Computed values

DFT-r2SCAN gives orthorhombic YFeO3 [Pnma, orthorhombic] a ΔH_f of -2.8 eV per atom. DFT-r2SCAN gives Co2GaB [Amm2, orthorhombic] a ΔH_f of -0.1 eV per atom.